Simulation summary

BiGa2SbS4 (space group P2/m) | PBE0 (remark: doubtful: it includes the strain energy of another functional's geometry) | energy of mixing from GaBiS2 and GaSbS2 in the R-3m structure 1.347 meV/atom
Bi3Ga4SbS8 (space group R-3m) | PBE0 (remark: doubtful: it includes the strain energy of another functional's geometry) | energy of mixing from GaBiS2 and GaSbS2 in the R-3m structure 0.404 meV/atom
Ga4BiSb3S8 (space group R-3m) | DFT (r2SCAN) | energy of mixing from GaBiS2 and GaSbS2 in the R-3m structure 1.875 meV/atom